* Ti2Ir in I4/mcm: r2SCAN+SOC ΔE_f -0.64 eV per atom
* HfZr3Pd8 in Immm: rVV10 (remark: doubtful: it includes the strain energy of another functional's geometry) ΔE_f -0.75 eV per atom